{"formula": "In7GaSe4S4", "sg": "P3m1", "case": "+3% biaxial strain in the (0001) plane", "xc": "r2SCAN+D3(BJ)", "electron effective mass [m_e]": 0.15}
{"formula": "intermetallic TiW2Mo4Al", "sg": "#160", "case": "+2% axial strain in the [0001] direction", "xc": "DFT (PBEsol)", "volume [Å³/atom]": 15}
{"formula": "intermetallic Co3Pd8", "sg": "#12", "xc": "SevenNet-l3i5 (machine-learned potential)", "remark": "without LO-TO splitting", "highest zone-center phonon [cm-1]": 226}
{"formula": "intermetallic TiPd2Al", "sg": "#194", "xc": "r2SCAN meta-GGA", "volume [Å³/atom]": 16}
{"formula": "Ba2SiO4", "sg": "#11", "case": "under biaxial strain of -3.6% in the (100) plane, other dimensions fixed", "xc": "PBEsol+D3(BJ)", "computed smallest direct gap [eV]": 4.801}
{"formula": "MgIn2SnN4", "sg": "I-42m", "xc": "PET-OMat-S (machine-learned potential)", "formation energy [eV/atom]": -0.2}
{"formula": "intermetallic Co2Ga3", "sg": "#164", "case": "+1% axial strain in the [0001] direction", "xc": "r2SCAN meta-GGA", "lattice constant a [Å]": 3.980, "lattice constant c [Å]": 4.891, "density [g/cm³]": 8.094, "mean distance to the nearest neighbour [Å]": 2.415, "shortest distance from Ga to its first shell of neighbours [Å]": 2.396, "longest distance from Ga to its first shell of neighbours [Å]": 2.899}
{"formula": "Co2Pt", "sg": "Cmcm", "case": "-1.2% uniaxial strain along [100]", "xc": "HSE06 hybrid DFT", "density of states within about 0.2 eV of the Fermi level [states/eV per atom]": 0.329, "spin polarisation near the Fermi level [%]": -21.60, "largest spin moment on one atom [μB]": 2.226}